ordered ReSe0.5Te1.5 (space group P-1, triclinic), free-standing 2D crystal, 2 layers | rVV10 | orientationally averaged effective hole mass (harmonic average): 1.157 m_0
Ag2CdSiS2Se2 (space group Fmm2, orthorhombic), (110) face, 14.1 Å film | optPBE-vdW (remark: doubtful: it includes the strain energy of another functional's geometry) | surface energy: 0.7 J/m^2
Co2Ni8Zn intermetallic (space group C2/m, monoclinic), (100) face, 6.1 Å film | HSE | density of states within about 0.2 eV of the Fermi energy: 0.201 states/eV per atom | spin polarisation in the vicinity of the Fermi level: 5.05 % | largest atomic spin magnetic moment: 2.346 μB
Hf3Ni2Zn9 intermetallic (space group Immm, orthorhombic), (010) face, 9.1 Å film | PET-OMat-S (machine-learned potential) | surface energy: 1.4 J/m^2